DFT results

We ran r2SCAN+rVV10//rev-vdW-DF2 on the reaction chd* → cyclo[CH2CHCHCHCHCH]* + H* on Mo(111) (chd: 1,3-cyclohexadiene) (remark: not checked against measurements) and found that its Δ$_{r}$E for separately adsorbed species is -0.21 eV.

When the reaction C5H5* → C5H4* + H* (ligand's decomposition on a metal; following CpH → C5H5* + H) on adsorbate-free Ru(0001) (1.01 nm² supercell) is calculated with rev-vdW-DF2//r2SCAN+rVV10 (remark: not checked against measurements), the reaction energy is 0.34 eV.